Calculated properties

| Crystal | Space group | Method | Remark | Result |
|---|---|---|---|---|
| Co₂Ni₂InSb | P6̄m2 | r²SCAN | not the ground state; doubtful | shear modulus (Hill average) 47.94 GPa; Young's modulus (Hill average) 129.5 GPa; elastic constant C11 234.0 GPa; elastic constant C12 149.4 GPa; elastic constant C13 58.71 GPa; elastic constant C33 297.4 GPa |
| Ta3NbRu5Co | Cm | PET-OMat-S (machine-learned potential) | - | shear modulus (Hill average) 97.32 GPa; Young's modulus (Hill average) 257.8 GPa; highest zone-centre vibration of the computed cell 240.8 cm⁻¹; energy of mixing from Nb4Ru5Co and Ta4Ru5Co in the C2/m structure 4.556 meV/atom; Poisson's ratio (Hill average) 0.325; longitudinal speed of sound in a polycrystal 5.363 km/s |
| MnCuGa | P63/mmc | SevenNet-0 (machine-learned potential) | - | shear modulus (Hill average) 38.42 GPa; Young's modulus (Hill average) 100.1 GPa; elastic constant C11 152.1 GPa; elastic constant C12 71.65 GPa; elastic constant C13 38.39 GPa; elastic constant C33 159.8 GPa |
| Ge₃AsP₂ | C2/m | MACE-MPA-0+D3(BJ) (machine-learned potential) | - | shear modulus (Hill average) 28.34 GPa; Young's modulus (Hill average) 70.84 GPa; Poisson's ratio (Hill average) 0.250 |
| TaNbPd | P4/nmm | MACE-MPA-0 (machine-learned potential) | - | shear modulus (Hill average) 69.45 GPa; Young's modulus (Hill average) 186.6 GPa; elastic constant C11 291.0 GPa; elastic constant C12 181.1 GPa; elastic constant C13 141.4 GPa; elastic constant C33 280.5 GPa |
| CrTe2I | C2/m | rVV10 | - | shear modulus (Hill average) 14.12 GPa; Young's modulus (Hill average) 35.73 GPa; largest spin moment on one atom 3.080 μB; Poisson's ratio (Hill average) 0.266 |
| ScSbTe₃ | Pnma | PET-OMat-S (machine-learned potential) | - | shear modulus (Hill average) 11.99 GPa; Young's modulus (Hill average) 30.06 GPa; Poisson's ratio (Hill average) 0.254; longitudinal speed of sound in a polycrystal 2.592 km/s; transverse speed of sound in a polycrystal 1.488 km/s; elastic Debye temperature 152.3 K |
| Mg₃Y₃IrZn₂ | P6̄2m | PET-MAD-S 1.6 (machine-learned potential) | - | shear modulus (Hill average) 20.11 GPa; Young's modulus (Hill average) 53.97 GPa; elastic constant C11 78.57 GPa; elastic constant C12 34.63 GPa; elastic constant C13 55.67 GPa; elastic constant C33 67.77 GPa |
| Cs₂MgSi | Cmcm | PET-OMat-S (machine-learned potential) | - | shear modulus (Hill average) 5.67 GPa; Young's modulus (Hill average) 14.36 GPa; Poisson's ratio (Hill average) 0.265; longitudinal speed of sound in a polycrystal 2.402 km/s; transverse speed of sound in a polycrystal 1.358 km/s; elastic Debye temperature 128.4 K |
| LaAg4Sn | F-43m | PET-MAD-S 1.6 (machine-learned potential) | - | shear modulus (Hill average) 24.01 GPa; Young's modulus (Hill average) 65.03 GPa; elastic constant C11 95.42 GPa; elastic constant C12 63.92 GPa; elastic constant C44 31.84 GPa; Poisson's ratio (Hill average) 0.354 |
| Hg₄Sr₃ZnO₈ | R3̄m | PBEsol | - | shear modulus (Hill average) 14.14 GPa; Young's modulus (Hill average) 39.73 GPa; elastic constant C11 85.95 GPa; elastic constant C12 39.67 GPa; elastic constant C13 56.55 GPa; elastic constant C33 217.0 GPa |
| Co₃PdPtNi₃ | Fmmm | EAM (force field) | - | shear modulus (Hill average) 60.65 GPa; Young's modulus (Hill average) 164.3 GPa; highest zone-centre vibration of the computed cell 290.3 cm⁻¹; energy of mixing from Co3Pt2Ni3 and Co3Pd2Ni3 in the Pmmm structure 5.831 meV/atom; Poisson's ratio (Hill average) 0.355; longitudinal speed of sound in a polycrystal 4.854 km/s |